compound; symmetry; case; method; remark; result
4H-carborundum; P63mc, no. 186; interstitial Si (Si(i)), 4H polytype, charge state +2, C_3v symmetry; HSE06 at r2SCAN's lattice; -; average Si–C bond length over 3 bonds to the defect Si 1.855 Å
the gas-phase reaction Sn(OtBu)4 → Sn(OtBu)3 + OtBu; -; -; a collision-limit estimate on PBE0-D3(BJ); not checked against measurements; "log10 k∞ (s⁻¹), upper bound, 200 °C -13.1; log10 k∞ (s⁻¹), upper bound, 300 °C -7.1; log10 k∞ (s⁻¹), upper bound, 400 °C -2.9"
YCl3 + Si2H6 → YHCl2 + SiH3SiH2Cl (gas-phase ligand exchange); -; -; collision-limit rate theory on ωB97M-V//ωB97X-D3(BJ); "not checked against measurements; no saddle was found, and the real rate may be far lower"; "log10 per-collision reaction probability (upper bound, 100 °C, high-pressure limit) -18.5; log10 per-collision reaction probability (upper bound, 200 °C, high-pressure limit) -14.2; log10 per-collision reaction probability (upper bound, 300 °C, high-pressure limit) -11.4; log10 per-collision reaction probability (upper bound, 400 °C, high-pressure limit) -9.5"
cadmium(II) telluride; -; H interstitial (H(i)), ground-state configuration along the migration path; r2SCAN meta-GGA; not checked against measurements; "lowest principal elastic dipole moment at charge +1 and EF = Ev (positive sign: defect expands the lattice) 5.1 eV; intermediate principal value of the elastic dipole tensor (positive = expansive) for charge state +1, Fermi level at the VBM 5.1 eV; largest principal value of the elastic dipole tensor in charge state +1 with the Fermi level at the VBM (positive for lattice expansion) 6.0 eV"
defective SrTiO3 in the perovskite structure with 1 Sr vacancy and 2 Ti-site Ta per 8 f.u.; -; minimum-energy configuration among those sampled, fully optimized, P2 symmetry, a ≤ b ≤ c in pseudocubic notation, monodomain, clamped-cell response at 0 K; r2SCAN+rVV10 with PBEsol's Born charges and ε∞; "this method missed its lab check; the cell is polar, so this may be a frozen ferroelectric's response; omits the quantum motion that keeps real SrTiO3 non-polar"; "average static permittivity ⟨εs⟩ 207; static dielectric constant along a 271; static permittivity in the b direction 290; total (ionic + electronic) dielectric constant in the c direction 58.2"
MoHCp2 adsorbed on Si-terminated hexagonal MoSi2(10-11); -; -; RPBE//rev-vdW-DF2; "the same calculation in rev-vdW-DF2 missed its lab check; the surface itself rearranges"; energy of formation from Mo(s), CH4(g) and H2(g) 13.18 eV
gaseous Al(vinyl)2⁻; -; anion of: divinylaluminium; ωB97M-V//ωB97X-D3(BJ); -; ground-state spin multiplicity (2S + 1) 1
gas-phase reaction YCl3(PH3) → YCl3 + PH3; -; -; a collision-limit estimate on ωB97M-V//PBE0-D3(BJ); not checked against measurements; "log10 k∞ (s⁻¹), upper bound, 200 °C 8.1; log10 k∞ (s⁻¹), upper bound, 300 °C 9.6; log10 k∞ (s⁻¹), upper bound, 400 °C 10.6"